{"formula": "orthorhombic MgSiN₂", "sg": "No. 33", "case": "(010) face, 9.7 Å film", "xc": "HSE06@PBE", "computed band gap [eV]": 4.15, "measured": "bulk MgSiN2 (Pna21): band gap 5.6 eV (X-ray emission and absorption)"}
{"formula": "CuGaPCl", "sg": "No. 160", "xc": "r2SCAN", "computed band gap [eV]": 1.78}
{"formula": "As4P3I3", "sg": "Cm", "xc": "RPBE+D3", "remark": "doubtful: the gap is so narrow that the bands may be crossed or inverted", "computed band gap [eV]": 0.02}
{"formula": "VSnS₂Se₂", "sg": "No. 12", "xc": "PBE+D3(BJ)", "computed band gap [eV]": 0.00}
{"formula": "GaAl₂NAs₂", "sg": "No. 44", "xc": "LDA", "computed band gap [eV]": 0.00}
{"formula": "PbAs2Se2Te2", "sg": "R-3m", "case": "sheet, 2 layers", "xc": "LDA", "computed band gap [eV]": 0.37}
{"formula": "Tl₅InI₆", "case": "nanosheet", "xc": "LDA", "computed band gap [eV]": 2.13}
{"formula": "InP", "case": "(110) film, about 8 Å thick, with As for the outermost P", "xc": "HSE06@PBE", "computed band gap [eV]": 1.71}
{"formula": "Ge₂Si", "sg": "No. 31", "case": "(100) face, 5.9 Å film, hydrogen-capped", "xc": "LDA", "computed band gap [eV]": 1.41}
{"formula": "β-Y₂Si₂O₇", "xc": "HSE03", "computed band gap [eV]": 6.39}
{"formula": "AgCuCl2", "sg": "P3m1", "case": "(11-20) surface, 7.9 Å film", "xc": "PBE", "computed band gap [eV]": 1.36}
{"formula": "cubic BaSnO3", "sg": "Pm-3m", "xc": "HSE06@PBE", "computed band gap [eV]": 2.13, "measured": "band gap 3.0 eV (cubic perovskite, indirect, approximate)"}